DFT results

Crystal; System; Method; Remark; Result
amorphous Ga-Zn oxide (Ga:Zn = 1:5); "O atom (bonded to 1 Ga and 2 Zn; 2.64 Å from the defect) at an O vacancy holding two H (charge 0; as two H on metals; the missing O was bonded to 1 Ga and 3 Zn; nearest metals Zn at 1.6 Å, Ga at 2.0 Å, Zn at 2.2 Å, Zn at 2.3 Å and Ga at 3.3 Å)"; DFT-r2SCAN; "such values missed their lab check; a learned potential made the glass"; "¹⁷O quadrupolar coupling constant C_Q 5.72 MHz; η (EFG) 0.07"
amorphous In-Ga-Zn oxide (In:Ga:Zn = 5:1:6); "O atom (of a hydroxyl; neighbours In at 2.06 Å (which has 6 O), In at 2.42 Å (5 O); H at 0.983 Å; 0.98 Å from the defect) at interstitial H (charge +1; as a hydroxyl; nearest metals Ga at 2.4 Å, In at 2.6 Å, Zn at 2.9 Å, In at 3.1 Å and In at 3.2 Å)"; HSE06 ΔSCF on r2SCAN geometries; "a learned potential made the glass; without the cell's charged background, about 0.2 eV higher per unit of positive charge"; O 1s BE shift vs. mean O BE of the defect-free film 0.92 eV